{"formula": "one-layer MoS₂ with 2.9 S atoms per nm² replaced by O", "case": "recoil ejection of Mo from the surface, outward normal kick, Mo site with 4 Mo-S and 2 Mo-O bonds to the surface, 1.66 Å down from the uppermost atom, 1.40 nm² surface cell at 0 K", "xc": "r2SCAN meta-GGA", "mean length of its Mo-S bonds to the surface before the kick [Å]": 2.41, "mean length of its Mo-O bonds to the surface before the kick [Å]": 2.09, "initial Bader charge of the Mo recoil atom [e]": 1.37, "average QTAIM charge of the O atoms directly bonded to it before the impulse [e]": -0.94, "average QTAIM charge of the S atoms directly bonded to it before the impulse [e]": -0.55}